First-principles data

GaS in Cmcm; HSE06+D3(BJ) (remark: doubtful); effective mass of electrons 0.53 mₑ
trigonal Ga2Al2PAs3 in #156, +2% uniaxial strain along [0001]; LC-ωPBE; theoretical minimum direct energy gap 6.728 eV; energy relative to the unstrained structure 4.530 meV/atom; σ (uniaxial, tension positive) 3.539 GPa
trigonal MgCd2Zn3Te6 in #156; PBEsol; formation energy from the elements -0.44 eV per atom
gamma-magnesium hydride in #60, -0.8% uniaxial strain along [010]; vdW-DF-cx; effective mass of electrons 0.51 mₑ